Calculated properties

[PBEsol] pyrite-type SiN2, under biaxial strain of -2.4% in the (001) plane: effective mass of electrons = 0.68 m0
[r2SCAN] InAl4As4Sb (I-4m2), +2.4% biaxial strain in the (001) plane, other dimensions held: effective mass of electrons = 0.10 m0
[MVS] InAl3P4 (Amm2), on the lattice of GaAl3P4: effective mass of electrons = 0.32 m0
[PBEsol] Zr-Pd-In-Bi compound Zr2Pd2InBi (I-42d, no. 122) (remark: doubtful): effective mass of electrons = 0.52 m0
[MS2] Cd3 Mg1 S2 Te2 (Pmm2, no. 25), under biaxial strain of +1.6% in the (100) plane: effective mass of electrons = 0.14 m0
[PBEsol] 51R-carborundum, +3.6% [0001] uniaxial strain (remark: doubtful): effective mass of electrons = 0.50 m0 [lab value: unstrained SiC (6H, P63mc): electron mass 0.61 m_e]
[GFN1-xTB (tight binding)] brookite titanium(IV) oxide, [010]–[001] shear strain: +6.75% (remark: doubtful: the result may have an error that comes from the set-up or the analysis): effective mass of electrons = 5.01 m0 [lab value: unstrained TiO2 (anatase, I41/amd): electron mass 1 m_e (approximate)]
[HSE06+D3(BJ)] C2H6Zn (P21/c, no. 14), P = 1 GPa: effective mass of electrons = 1.63 m0
[HSE06] F6 In1 Sb1 (C2/m, no. 12), -3% [100] uniaxial strain: effective mass of electrons = 0.55 m0
[PBEsol+D3(BJ)] Na4HgP2 (R-3m), -1.5% uniaxial strain along [0001] (remark: doubtful): effective mass of electrons = 0.70 m0
[optPBE-vdW] C8H4N2S2 (P21/c) (remark: doubtful): effective mass of electrons = 4.32 m0
[TASK] BaYNaTe3 (Cmcm): effective mass of electrons = 0.50 m0
[mBJ] SrMg2Bi2O8 (R-3): effective mass of electrons = 0.57 m0
[PBEsol] Li2 Si1 Te4 Zn1 (I-4, no. 82): effective mass of electrons = 0.69 m0
[HSE06+D3(BJ)] Ca2 Cl1 Cr1 O3 (P4/nmm, no. 129): effective mass of electrons = 1.89 m0
[PBEsol+U] ZrGeO4 (zirconium orthogermanate) (Cm, no. 8), cell parameters taken from TiGeO4: effective mass of electrons = 0.63 m0